First-principles data

Calculations on an In_Sn center (6-fold site) in Pd2AuSn2 (P3m1, no. 156) (1 in 12) with PBE (remark: doubtful: it includes the strain energy of another functional's geometry) yield a substitutional energy of -0.10 eV.
Calculations on a neutral V_P center in Au2PbP2 (Cmcm, no. 63) (30-atom cell, from the pure elements) with PBE yield an energy of formation of 1.85 eV.
With PBE+D3(BJ), we obtain for low cristobalite (SiO2) a bulk modulus K of 21 GPa. Experiment gives it a bulk modulus of 11.5 GPa (α-cristobalite (cristobalite I)).
Calculations on the (100) surface of rutile VO2 (6.8 Å film) with r2SCAN+rVV10 (remark: doubtful: it includes the strain energy of another functional's geometry) yield a surface energy per unit area of 1.05 J m⁻².